Computed values

crystal, system, theory, remark, result
non-crystalline InGaZnO4 carrying 6.9 OH per nm² of surface, "Cl atom (in Cl4Ta; bonded to Ta) of reacted TaCl5 (split into Cl4Ta (on In and O) and Cl (on Ga)), areal coverage of 0.86 per square nanometer", r2SCAN ΔSCF on r2SCAN+rVV10 geometries, "not checked against measurements; one small patch, and a learned potential made the glass; the surface is metastable, as it has a lower form; other products may be lower", "Cl 2p3/2 core-level shift vs. the mean of the non-equivalent Ta-bonded Cl sites in gaseous TaCl5 -3.00 eV; initial-state part of the Cl 2p3/2 shift (relative to Cl bonded to Ta in gaseous TaCl5, the mean over its unlike such atoms) -2.09 eV; final-state (screening) part of the Cl 2p3/2 shift (relative to Cl bonded to Ta in gaseous TaCl5, the mean over its unlike such atoms) -0.91 eV"
"bis(N,N'-diisopropylacetamidinato)manganese adsorbed on α-cristobalite SiO2(101) with 4.9 single silanols per nm²", "coverage 0.61 per nm², reacted: MnC16H36N4 (with H2 from the surface, on O), 2 Mn-N bonds opened", r2SCAN+rVV10, this method missed its lab check; other products may be lower, "reaction energy for chemisorption from the gas, with reaction at the surface (negative = exothermic) -3.39 eV"
Zn at the (10-11)[1-210] symmetric tilt grain boundary in hcp Ru, "substitutional (Ru replaced), solute loading 7.6 atoms per nm²", r2SCAN, -, d_min(Zn-Ru) 2.52 angstrom; nearest-neighbour Zn–Zn spacing (minimum) 2.70 angstrom; Q_Bader of solute Zn 0.25 e; expansion normal to the boundary relative to the clean boundary -0.09 angstrom
"HfO2(-111) (monoclinic, fluorinated, F coverage 18.3 nm⁻²)", "O atom (bonded to C, and to Hf of the surface) of intact adsorbed acetic acid, areal coverage of 0.76 per square nanometer", HSE06 ΔSCF on r2SCAN+rVV10 geometries, "not checked against measurements; the surface is metastable, as it has a lower form; a bond of the surface opens", O 1s binding energy minus that of O bonded to C in gaseous AcOH 1.21 eV